Computed values

r²SCAN predicts that Mn<sub>7</sub>Hf<sub>4</sub>Ge<sub>6</sub> in Im-3m, no. 229 has a states at Fermi level with spin-orbit coupling of 0.49 per eV per atom.
r²SCAN gives PaRb<sub>6</sub>O<sub>6</sub> in R-3, no. 148 a states at Fermi level with spin-orbit coupling of 0.48 per eV per atom.
r²SCAN gives ZrIrAs in Imm2 a states at Fermi level with spin-orbit coupling of 0.33 per eV per atom.
r²SCAN gives Ni6RhPt5 in Immm a states at Fermi level with spin-orbit coupling of 1.09 per eV per atom and a cohesive energy with spin-orbit coupling of 4.97 eV/atom.
r2SCAN+rVV10 gives Th<sub>6</sub>Si<sub>2</sub>PTe<sub>3</sub> in C2/m, no. 12 a states at Fermi level with spin-orbit coupling of 0.55 per eV per atom.
r²SCAN predicts that Ru2MnSn in Fm-3m has a states at Fermi level with spin-orbit coupling of 0.62 per eV per atom.
r²SCAN gives Sc4IrAg3 in R-3m a states at Fermi level with spin-orbit coupling of 0.65 per eV per atom.
r2SCAN+rVV10 predicts that PtNb<sub>2</sub>Se<sub>2</sub>S<sub>4</sub> in C2/m, no. 12 has a states at Fermi level with spin-orbit coupling of 0.13 per eV per atom.
r²SCAN gives Ga<sub>3</sub>IrSc<sub>4</sub> in P4/mmm, no. 123 a states at Fermi level with spin-orbit coupling of 0.44 per eV per atom.
r²SCAN predicts that BiSn<sub>3</sub>Au<sub>4</sub>Ba<sub>2</sub> in P-4m2, no. 115 has a states at Fermi level with spin-orbit coupling of 0.45 per eV per atom.
r2SCAN+rVV10 gives IrLa<sub>3</sub>Te<sub>2</sub> in Fddd, no. 70 a states at Fermi level with spin-orbit coupling of 0.52 per eV per atom.
r²SCAN gives CaYPt4In2 in P-6m2 a states at Fermi level with spin-orbit coupling of 0.38 per eV per atom.
r²SCAN gives BaIr2As2 in C2/c a states at Fermi level with spin-orbit coupling of 0.29 per eV per atom.
r²SCAN gives WCo3 in I4/mmm a states at Fermi level with spin-orbit coupling of 0.58 per eV per atom and a cohesive energy with spin-orbit coupling of 5.23 eV/atom.
r²SCAN predicts that Co<sub>21</sub>Hf<sub>2</sub>B<sub>6</sub> in Fm-3m, no. 225 has a states at Fermi level with spin-orbit coupling of 0.93 per eV per atom and a cohesive energy with spin-orbit coupling of 5.27 eV/atom.
r²SCAN predicts that Sc6PtAs2Se3 in C2/m has a states at Fermi level with spin-orbit coupling of 0.56 per eV per atom.